crystal, space group, method, remark, density of states within about 0.2 eV of the Fermi level [states/eV per atom]
rock-salt ZnS, Fm-3m, PBE+SOC, doubtful, 0.114